DFT results

Crystal & Case & Theory & Lowest ω_opt(Γ) (< 0 if imaginary) [cm⁻¹] \\
\hline
GeTe & 2D slab, in-plane ε_xx = ε_yy = +0.5% & PBEsol & 54.94 \\